Simulation summary

Formula	Space group	Method	Remark	Formation energy referenced to the P-43m phases of BeHg3S4 and BePb3S4 [meV atom⁻¹]
BeHg2PbS4	P-42m	PBEsol	doubtful: the cell and its end members may not have kept one structure	14.17
BeHgPb2S4	P-42m, no. 111	PBEsol	doubtful: the cell and its end members may not have kept one structure	10.31